Calculations on the C–vacancy pair (V_Ge–C_Ge) in diamond-cubic germanium (at the measured lattice, charge -2, spin 1, about Cs symmetry, nucleus: Ge with 4 Ge at 2.46 to 2.51 Å, 4.92 Å from the atom with the most spin, mean of 2 alike) with HSE (remark: the isotropic part lacks core polarization) yield a ⁷³Ge A-tensor principal component with the smallest absolute value of -3.30 MHz, a germanium-73 hyperfine tensor eigenvalue with the middle absolute value of -3.48 MHz and a principal component of A(⁷³Ge) with the largest absolute value of -4.84 MHz.